r²SCAN run on Sr3AlO (#221) finished: V/N = 28 A^3/atom
SevenNet-0 (machine-learned potential) run on Ag3CuNi2Sn2 (Amm2) finished: V/N = 16 A^3/atom
r2SCAN-L run on L12 Ni3Ge, +1.6% uniaxial strain along [111] finished: V/N = 11 A^3/atom
HISS run on Hf2N (Pnnm) finished: V/N = 15 A^3/atom